{"compound": "Zr2TiCu", "space_group": "P4/mmm", "method": "DFT-LDA", "density of states within about 0.2 eV of the Fermi level [states/eV per atom]": 0.744, "mean Fermi velocity [10⁵ m/s]": 3.164}
{"compound": "TaMo₅Ir₂", "space_group": "P4̄m2", "method": "HSE06 hybrid DFT", "density of states within about 0.2 eV of the Fermi level [states/eV per atom]": 0.767}
{"compound": "L12 Ni3Co", "space_group": "Pm-3m", "system": "+0.8% biaxial strain in the (001) plane", "method": "r2SCAN meta-GGA", "remark": "doubtful: the cells may be in different spin or electronic states, so their differences needn't come from the stated change", "density of states within about 0.2 eV of the Fermi level [states/eV per atom]": 1.131, "mean Fermi velocity [10⁵ m/s]": 2.738, "spin polarisation near the Fermi level [%]": -76.98, "largest spin moment on one atom [μB]": 2.040, "energy relative to the unstrained cell [meV/atom]": 0.699, "mean in-plane stress, positive in tension [GPa]": -1.346, "experiment": "unstrained Ni3Co (Fm-3m): ordered moment = 1.9 μB (for Co, neutron diffraction)"}
{"compound": "IrRhZnAl", "space_group": "F4̄3m", "method": "r2SCAN meta-GGA", "density of states within about 0.2 eV of the Fermi level [states/eV per atom]": 0.237, "mean Fermi velocity [10⁵ m/s]": 9.661}
{"compound": "TiMoAlN", "space_group": "P6̄m2", "method": "HSE06 hybrid DFT", "density of states within about 0.2 eV of the Fermi level [states/eV per atom]": 0.389}
{"compound": "Ti₂IrAl₅", "space_group": "C222", "method": "DFT (PBEsol)", "density of states within about 0.2 eV of the Fermi level [states/eV per atom]": 0.523, "shear modulus (Hill average) [GPa]": 65.97, "Young's modulus (Hill average) [GPa]": 170.9, "Poisson's ratio (Hill average)": 0.295, "longitudinal speed of sound in a polycrystal [km/s]": 6.238, "transverse speed of sound in a polycrystal [km/s]": 3.363}
{"compound": "Au2HgPbTe4", "space_group": "I-42m", "method": "vdW-DF", "density of states within about 0.2 eV of the Fermi level [states/eV per atom]": 0.536}
{"compound": "Ta₅Pt", "space_group": "Cmmm", "method": "DFT (PBEsol)", "density of states within about 0.2 eV of the Fermi level [states/eV per atom]": 0.680, "shear modulus (Hill average) [GPa]": 82.96, "Young's modulus (Hill average) [GPa]": 222.2, "Poisson's ratio (Hill average)": 0.339, "longitudinal speed of sound in a polycrystal [km/s]": 4.373, "transverse speed of sound in a polycrystal [km/s]": 2.159}
{"compound": "BaAl₂PtAu", "space_group": "I4mm", "method": "r2SCAN+SOC", "density of states within about 0.2 eV of the Fermi level [states/eV per atom]": 0.508}
{"compound": "CoAlSi", "space_group": "P2₁/m", "method": "DFT (PBEsol)", "density of states within about 0.2 eV of the Fermi level [states/eV per atom]": 0.483, "shear modulus (Hill average) [GPa]": 84.05, "Young's modulus (Hill average) [GPa]": 213.2, "Drude plasma energy (mean over directions) [eV]": 4.342, "resistivity times mean free path, ρλ (mean over directions) [10⁻¹⁶ Ω m²]": 12.04, "Poisson's ratio (Hill average)": 0.268}
{"compound": "Hf₂GaO", "space_group": "R3m", "method": "r2SCAN meta-GGA", "density of states within about 0.2 eV of the Fermi level [states/eV per atom]": 0.680, "mean Fermi velocity [10⁵ m/s]": 2.797}
{"compound": "Si₃C", "space_group": "P3m1", "system": "15 GPa", "method": "SCAN", "density of states within about 0.2 eV of the Fermi level [states/eV per atom]": 0.231, "mean Fermi velocity [10⁵ m/s]": 6.293}
{"compound": "AgCuV₂O₄", "space_group": "P6̄m2", "method": "optB88-vdW", "density of states within about 0.2 eV of the Fermi level [states/eV per atom]": 0.544, "spin polarisation near the Fermi level [%]": 2.33, "largest spin moment on one atom [μB]": 0.502}
{"compound": "TiNbCu₂", "space_group": "P4/mmm", "system": "at the lattice parameters of TiNbZn₂", "method": "r2SCAN+D3(BJ)", "density of states within about 0.2 eV of the Fermi level [states/eV per atom]": 1.067, "mean Fermi velocity [10⁵ m/s]": 3.764}
{"compound": "HfTiSi", "space_group": "P-62m", "method": "r2SCAN meta-GGA", "density of states within about 0.2 eV of the Fermi level [states/eV per atom]": 0.470}
{"compound": "Nb₃Se₂", "space_group": "R3̄m", "method": "r2SCAN meta-GGA", "density of states within about 0.2 eV of the Fermi level [states/eV per atom]": 0.719}